{"formula": "dissociation of SiH3N(C(CH3)(NCH3))(CH3)* into Me-amd* and SiH3* on Co/Si-terminated CoSi(100)", "case": "Me-amd: N,N'-dimethylacetamidinate", "xc": "rev-vdW-DF2", "remark": "this method missed its lab check; it probably has a faster way to split; only an estimate, as no saddle converged", "Ea from the adsorbed reactant [eV]": 0.13, "transition-state energy relative to the gas-phase reactant [eV]": -2.60}
{"formula": "loss of one H atom from adsorbed AlH(CH3)2Cl to the surface, forming Al(CH3)2Cl* and H*, on Al-terminated Al3Ti(110)", "xc": "harmonic transition-state theory on RPBE//rev-vdW-DF2", "remark": "no saddle was found on the path", "log₁₀ of the forward rate constant kf (s⁻¹) at 200 °C": 12.3, "log₁₀ of the forward rate constant kf (s⁻¹) at 300 °C": 12.7, "log₁₀ of the forward rate constant kf (s⁻¹) at 400 °C": 12.9}
{"formula": "low-density non-crystalline InGaZnO4 (mass density 5.24 g/cm³)", "case": "O atom (bonded to 3 In at 2.13 to 2.16 Å), quenched structure 2, no defects", "xc": "HSE06 on r2SCAN geometries", "remark": "such values missed their lab check; a learned potential made the glass", "¹⁷O C_Q [MHz]": 2.06}
{"formula": "bare molybdenum(110)", "case": "reaction MoCl5 → MoCl4* + Cl* at a full inhibitor layer of pyridine (bound by pyridine → C5H4N* + ½ H2; 4.6 per nm²), less one molecule per cell,, 1.54 nm² surface unit cell", "xc": "rev-vdW-DF2//r2SCAN+rVV10", "remark": "not checked against measurements", "reaction energy before product desorption, relative to the separated reactants [eV]": -2.60}
{"formula": "self-supporting (001)-cut sheet of tetragonal anatase (I41/amd) TiO2 made up of 6 layers of cations", "case": "2×2 slab model with a 57 Å² cross section, 1 NH3 added to each of its two faces", "xc": "r2SCAN+rVV10", "remark": "not checked against measurements; sensitive to the arrangement of H; the k-mesh can miss a band edge", "χ (bulk CBM, two-surface average) [eV]": 5.55}
{"formula": "Ti in place of one Ru atom 3.9 Å below the stepped Ru(10-15) surface", "xc": "RPBE on rescaled rev-vdW-DF2 geometries", "remark": "the same calculation in rev-vdW-DF2 missed its lab check on pure metals", "formation energy of substitutional Ti on the Ru site (referenced to the elemental solids) [eV]": -1.17}
{"formula": "wurtzite AlN with Sc on 16.7% of the cation sites", "case": "(0001) film at 0% biaxial strain, one quasi-random Al40Sc8N48 cell, lowest unconstrained path found for polarization reversal in 48 formula units", "xc": "r2SCAN+rVV10", "remark": "not checked against measurements", "switching barrier Eb [meV per formula unit]": 77.8}
{"formula": "CCCHCH(O)O* → CHCC* + HCOO* on W(110)", "xc": "optB88-vdW//rev-vdW-DF2", "remark": "not checked against measurements", "reaction energy with each species adsorbed separately [eV]": 0.22}
{"formula": "cubic Y2O3", "sg": "Ia-3", "case": "Li migration by the interstitial mechanism, path: the lowest for long-range travel, charge +1", "xc": "GGA-PBEsol", "remark": "not checked against measurements", "minimum eigenvalue of ΔPij = Pij(saddle) − ⟨Pij(ground state)⟩, averaged over orientations, P being the elastic dipole tensor (positive for expansion) [eV]": -3.5, "middle eigenvalue of ΔP = P_saddle − ⟨P_ground state⟩, with ⟨ ⟩ the average over orientations (positive for lattice expansion) [eV]": -3.5, "largest principal value of the saddle-point elastic dipole tensor relative to the orientationally averaged ground-state dipole tensor (positive for lattice expansion) [eV]": -0.5}
{"formula": "unsupported (01-12) slab of corundum-type α-Al2O3 (space group R-3c) containing 8 cation layers", "case": "hkl for a 4.8 × 4.8 × 13.0 Å cell, ε_biax = -2%, bare", "xc": "one-shot HSE06 on r2SCAN+rVV10 orbitals and geometries", "remark": "not checked against measurements; the k-mesh can miss a band edge", "χ (bulk CBM, two-surface average) [eV]": -0.33}
{"formula": "interstitial La in fluorinated silica glass (SiOF) containing 7% F", "case": "net charge +3, mean of per-cell minimum-energy sites", "xc": "r²SCAN", "remark": "this method missed its lab check; the glass is a bond-switching model", "shortest interatomic distance from La [Å]": 2.41}
{"formula": "t-phase Hf0.5Zr0.5O2 (space group P42/nmc) with 12.5 cation% Ga and 12.5 cation% Ta", "case": "stress-free, Hf12Zr12Ga4Ta4O64 SQS supercell, one configuration", "xc": "r2SCAN+rVV10", "unit-cell volume per cation site [Å³]": 32.97}